DFT results

compound	space group	functional	theoretical band gap [eV]
Ce<sub>4</sub>CNH<sub>2</sub>	P2/m, No. 10	DFT (r2SCAN)	0.00
LaSbS<sub>2</sub>Br<sub>2</sub>	P2<sub>1</sub>/c, No. 14	hybrid DFT (HSE06)	2.99
Hg<sub>3</sub>GeTe<sub>2</sub>F<sub>6</sub>	C2/m, No. 12	hybrid DFT (HSE06)	3.12
AgZn<sub>4</sub>Ga<sub>3</sub>	C2/m, No. 12	DFT (r2SCAN)	0.00
Sr2ZnBi2	Cmc21	hybrid DFT (HSE06)	0.44
Y<sub>4</sub>Al<sub>4</sub>O<sub>11</sub>	P1, No. 1	hybrid DFT (HSE06)	2.77
Ba<sub>2</sub>TiNbS<sub>6</sub>	R-3m, No. 166	hybrid DFT (HSE06)	0.51
SrNi<sub>2</sub>Sb<sub>2</sub>	P4/nmm, No. 129	DFT (r2SCAN)	0.00